RPBE on r2SCAN+rVV10 geometries run on (001)-oriented polar orthorhombic Hf0.5Zr0.5O2 (space group Pca2_1) between short-circuited (110)-oriented molybdenum electrodes, 8 cation planes thick, ordered alloy, bcc Mo strained to fit the film, abrupt single-domain model, polarization counted from cubic fluorite, with 1/2 O removed and 1/2 F added for each outermost cation at its top interface, polarized away from the top interface (remark: not checked against measurements; includes any change in the interface's reconstruction) finished: energy change from the stoichiometric interface (relative to O2 and F2 at 0 K, uncorrected) = 0.33 eV per O replaced